aqueous [Pb(NO3)(OH)(H2O)3], pentagonal pyramidal, singlet, ligand bound by 2 O; ligand, in any protonation state: nitrate
functional: B3LYP-D4/C-PCM with 12 explicit outer waters
average Pb–O bond distance to the ligand: 2.892 Å
d_avg(Pb–OH): 2.268 Å
average lead–water bond length: 2.632 Å
n_HB donated to outer-shell waters: 6
hydrogen-bond number N_HB (donor: outer waters, acceptor: solute): 6